Calculated properties

| crystal | space group | system | functional | remark | result | measured |
|---|---|---|---|---|---|---|
| CaZnO2 | P3m1 | -3% biaxial strain in the (11-20) plane | DFT-r2SCAN | - | mean clamped-ion dielectric constant 3.803; static refractive index n(0) averaged over directions 1.950 | - |
| ordered CuGa0.5Al0.5O2 | P2/m, monoclinic | lattice parameters set to Cu2InAlO4 values | DFT-PBE | doubtful | mean clamped-ion dielectric constant 5.482 | - |
| zinc-blende ZnTe | - | +1.5% equibiaxial strain in (110) | DFT-PBE | doubtful | mean clamped-ion dielectric constant 9.283 | unstrained ZnTe (F-43m): electronic permittivity = 7.28 (300 K) |
| ordered MgZr0.5Ti0.5O3 | P4mm, tetragonal | - | DFT-PBEsol | - | mean clamped-ion dielectric constant 4.013; static refractive index n(0) averaged over directions 2.003; optical birefringence (extraordinary minus ordinary) -0.030 | - |
| Ti2Si3C5 | P3m1, trigonal | under 10 GPa | DFT-r2SCAN | - | mean clamped-ion dielectric constant 10.32; static refractive index n(0) averaged over directions 3.212 | - |
| HfNF | F-43m, cubic | -3.6% axial strain in the [111] direction | r²SCAN+D3(BJ)-ATM | - | mean clamped-ion dielectric constant 5.605 | - |
| Ba2ScTaO6 | P4/mmm | +0.5% biaxial strain in the (110) plane | DFT-PBE | doubtful | mean clamped-ion dielectric constant 5.064; static refractive index n(0) averaged over directions 2.250 | - |
| S | P3121, trigonal | - | DFT-PBEsol | - | mean clamped-ion dielectric constant 5.606; static refractive index n(0) averaged over directions 2.368; optical birefringence (extraordinary minus ordinary) 0.854 | S (Fddd): refractive index = 2.038 (native sulphur); S (α, orthorhombic, Fddd): size of the birefringence = 0.287 (single crystal, at 589 nm) |
| Ga6P5As | P3m1, trigonal | - | DFT-PBEsol | doubtful | mean clamped-ion dielectric constant 11.07 | - |
| SnGe2SiO8 | Pmmm | +0.75% biaxial strain in the (001) plane | DFT-PBE | doubtful | mean clamped-ion dielectric constant 4.475; static refractive index n(0) averaged over directions 2.115 | - |
| ordered Sn1.5Ge1.5N4 | Imm2, orthorhombic | - | r²SCAN+D3(BJ)-ATM | doubtful | mean clamped-ion dielectric constant 6.996; static refractive index n(0) averaged over directions 2.645 | - |
| WMoTe4 | P-6m2 | - | r²SCAN+D3(BJ)-ATM | doubtful | mean clamped-ion dielectric constant 14.84; static refractive index n(0) averaged over directions 3.852 | - |
| InSc2BN4 | P3m1, trigonal | - | DFT-PBE | doubtful | mean clamped-ion dielectric constant 7.232; static refractive index n(0) averaged over directions 2.689 | - |
| K2PdC2 | P-3m1 | -2.25% biaxial strain in the (10-10) plane, other dimensions held | DFT-PBEsol | doubtful | mean clamped-ion dielectric constant 6.304; static refractive index n(0) averaged over directions 2.511 | - |
| TiSiC2 | R3m, rhombohedral | lattice parameters set to ZrSiC2 values | DFT-PBEsol | doubtful | mean clamped-ion dielectric constant 13.55; static refractive index n(0) averaged over directions 3.682 | - |
| willemite-II Si3N4 | - | - | DFT-r2SCAN | - | mean clamped-ion dielectric constant 4.414 | Si3N4 (amorphous): electronic permittivity = 3.8 |